GGA-PBEsol predicts that a (100)-oriented surface of orthorhombic TiNbO<sub>4</sub> (titanium niobium oxide) [Cmmm, no. 65] (6.6 Å film) has a specific surface energy of 0.65 J/m^2. r²SCAN gives the MgGeO<sub>3</sub> ilmenite(0001) surface (18.6 Å film) a specific surface energy of 1.14 J/m^2. GGA-PBEsol gives the D0a TaNi<sub>3</sub>(100) surface (4.2 Å film) (remark: doubtful: it includes the strain energy of another functional's geometry) a specific surface energy of 2.80 J/m^2. GGA-PBE gives the wurtzite BP(10-10) surface [P6<sub>3</sub>mc, no. 186] (11.1 Å film) a specific surface energy of 1.47 J/m^2. PET-OMat-S (machine-learned potential) gives the orthorhombic ordered Cd<sub>0.8</sub>Hg<sub>0.2</sub>Te(100) surface [Imm2, no. 44] (4.6 Å film) a specific surface energy of 0.14 J/m^2. GGA-PBE predicts that the (11-20) surface of K4ZnP2 [R-3m] (5.7 Å film) has a specific surface energy of 0.24 J/m^2. PET-OMat-S+D3(BJ) (machine-learned potential) gives a (010)-oriented surface of orthorhombic Ti<sub>2</sub>PtNiSi<sub>2</sub> (titanium platinum nickel silicide) [Pmc2<sub>1</sub>, no. 26] (21.7 Å film) a specific surface energy of 3.03 J/m^2. PET-OMat-S (machine-learned potential) gives the L1₀-ordered AuAg(110) surface (6.2 Å film) a specific surface energy of 0.86 J/m^2. WC gives the B2 RuAl(110) surface [Pm-3m, no. 221] (16.8 Å film) (remark: doubtful: it includes the strain energy of another functional's geometry) a specific surface energy of 2.53 J/m^2. r²SCAN gives the monoclinic Ga<sub>2</sub>Al<sub>3</sub>P<sub>4</sub>As(010) surface [Cm, no. 8] (7.8 Å film) (remark: doubtful: it includes the strain energy of another functional's geometry) a specific surface energy of 0.94 J/m^2. MACE-MPA-0 (machine-learned potential) gives a (110)-oriented surface of cubic CoNiSi (cobalt nickel silicide) [F-43m, no. 216] (7.6 Å film) a specific surface energy of 1.38 J/m^2. SCAN predicts that the (110) surface of ScGaAlN3 [I4mm] (8.6 Å film) (remark: doubtful: it includes the strain energy of another functional's geometry) has a specific surface energy of 1.03 J/m^2. GGA-PBEsol gives the (11-20) surface of ilmenite CdSnO3 [R-3] (5.5 Å film) a specific surface energy of 1.09 J/m^2. GGA-PBE gives the orthorhombic HgGeSe<sub>2</sub>(100) surface [Pmn2<sub>1</sub>, no. 31] (5.9 Å film) a specific surface energy of 0.26 J/m^2. GGA-PBE predicts that the (110) surface of Au2CuSn [P4mm] (7.5 Å film) (remark: doubtful: it includes the strain energy of another functional's geometry) has a specific surface energy of 0.62 J/m^2. GGA-PBE gives the (001) surface of TaW2 [Fmmm] (13.5 Å film) (remark: doubtful: it includes the strain energy of another functional's geometry) a specific surface energy of 3.15 J/m^2.